First-principles data

Formula	Symmetry	Theory	Energy of formation [eV/atom]
SnZr₆Ba	Cmcm	r²SCAN	-0.16
ZnAl3GeN5	C2221	r²SCAN	-1.09
Li8InO6	R-3	r²SCAN	-1.85
SbS2	C2/m	r2SCAN+rVV10	-0.26
TlLa3O6	Ia-3	r²SCAN	-2.91
inverse perovskite Ba₃SiO	-	r2SCAN+rVV10	-1.33
Ir₂FeLi	Fm3̄m	r²SCAN	-0.17
Zn₂Mn₆BN	Fm3̄m	r²SCAN	-0.25
ScLu₂Si₂	P4/mbm	r²SCAN	-0.79
ZrNF	R-3m	r2SCAN+rVV10	-2.86
Sc₂₇GeN₂₄	P4mm	r²SCAN	-2.02
Mo3(P2O7)2	P1	r2SCAN+U	-2.25
GaNi₆Fe₅	P3̄m1	r²SCAN	-0.10
GaMn₃N	Cmcm	r²SCAN	-0.41
Ca2PbY2O4(BO3)2	P21/c	r²SCAN	-2.95
Hf₄CsGe₄Te₄	Cmmm	r2SCAN+rVV10	-0.85